Compound; Symmetry; Functional; Voigt–Reuss–Hill shear modulus [GPa]; Aggregate Young's modulus Y (VRH) [GPa]; ν (Hill average)
In5Ga3Se5S3; Cm, #8; PET-OMat-S+D3(BJ) (machine-learned potential); 15.52; 39.57; 0.275